| compound | theory | remark | log10 of the rate constant of the forward reaction in s⁻¹ at 200 °C | log10 of the rate constant of the forward reaction in s⁻¹ at 300 °C | log10 of the rate constant of the forward reaction in s⁻¹ at 400 °C | log10 of the reverse reaction rate per site in s⁻¹ at unit coverages and 300 °C |
|---|---|---|---|---|---|---|
| the reaction CH2CH* → C2H2* + H* on Al/Sc-terminated Al3Sc(111) | harmonic transition-state theory on r2SCAN+rVV10//rev-vdW-DF2 | the same calculation in rev-vdW-DF2 missed its lab check on barriers | 8.9 | 9.6 | 10.1 | 6.2 |